Computed values

Within r2SCAN+rVV10, Al4PAsSb2 [Amm2] is found to have an effective mass of electrons of 0.21 mₑ. Fr4NaLi3Te4 [I-42m] was studied in GGA-PBEsol, where its effective mass of electrons equals 0.19 mₑ. CsRbNa2Cu2P2 [Pm] was studied in WC, where its effective mass of electrons equals 0.24 mₑ. Within r²SCAN, Ba2LaAcO4I2 [Amm2] (remark: doubtful) is found to have an effective mass of electrons of 1.45 mₑ.